MoRu₆Co₃ [P3m1] was studied in PBEsol+DMFT, where its largest lasting moment of a d shell in the paramagnet equals 0.706 μB and its largest instantaneous moment of a d shell equals 1.757 μB.
Within PBEsol+DMFT, a neutral Si vacancy defect (Vac(Si)) in CaFe₂Si₂ [I4/mmm] (25-atom cell) is found to have a largest lasting moment of a d shell in the paramagnet of 1.854 μB and a largest instantaneous moment of a d shell of 2.330 μB.